First-principles data

r²SCANh gives monoclinic Ba₂CuTeO₆ [C2/m, #12] a theoretical band gap of 2.64 eV.
HSE gives zinc-blende BeS [F-43m] a volume of 14.4 Å³ per atom.
GGA-PBE gives diamond cubic Si [Fd3̄m, #227] an elastic constant C33 of 153 GPa, an elastic constant C44 of 74.1 GPa and an elastic constant C66 of 74.1 GPa. In experiments on it, the C33 is 166.1 GPa (single crystal, sample axes, axes 1 and 2 not cube axes, laser ultrasonics group velocity) and the C44 is 79.2 GPa (cubic, single crystal, 298 K).
SCAN gives rock salt NaCl [Fm3̄m, #225] an elastic constant C33 of 67.7 GPa, an elastic constant C44 of 14.6 GPa and an elastic constant C66 of 14.6 GPa. Experimentally, it has a C44 of 12.7 GPa (NaCl structure, 298 K, adiabatic) and a C66 of 12.8 GPa (single crystal).